First-principles data

CsRbSrSn2S4 (Cm) by optB88-vdW (remark: doubtful: it includes the strain energy of another functional's geometry) -> mixing enthalpy with respect to C2/m Cs2SrSn2S4 and C2/m Rb2SrSn2S4 2.347 meV atom⁻¹